DFT results

LiNbO₆W (P4̄2₁m) / r²SCAN, of the electrons alone, at long wavelengths / refr. index: 2.229 / refractive index anisotropy (Δn): 0.262
Tl3Ag2SbTe4 (C2/m) / r²SCAN+rVV10 / lowest Γ-point optical vibrational wavenumber: 27 cm⁻¹ / highest phonon frequency: 139 cm⁻¹
O₆Pb₂SbSc (P312) / a calculation of effective masses (r²SCAN on HSE06's structure, without spin-orbit coupling) / mh* along the lightest direction: 0.93 m_e / mh* along the heaviest direction: 1.48 m_e / energy separation between the highest and second-highest valence bands at the VBM k-point: 0.73 eV / smallest vertical gap to the next band up among states near the conduction band edge: 1.31 eV / minimum VB1–VB2 splitting over states near the VBM: 0.63 eV
O₃PbRb₂ (Cmc2₁) / r²SCAN+rVV10 / net magnetic moment μ: 0.0 μB/atom
Au₃Ba₂K (P3̄m1) / DFT-r2SCAN / cell volume per atom: 31 Å^3/atom
LiSSe₆SiY₃ (P2₁) / DFT-r2SCAN / high-frequency dielectric constant: 7.40
SSe₂Zn (Ama2) / DFT-r2SCAN / high-frequency dielectric constant: 7.27 / lowest Γ-point optical vibrational wavenumber: 28 cm⁻¹ / max. Gamma-point phonon frequency (incl. LO/TO splitting): 345 cm⁻¹ / polar coupling factor 1/ε(∞) − 1/ε(0): 0.0324
CdInMg (P4mm) / DFT-r2SCAN / theoretical density: 6.13 g/cm3 / decomposition energy (negative if stable): 33 meV per atom / cohesive energy Ec: 1.78 eV per atom / DOS at the Fermi level: 0.38 per eV per atom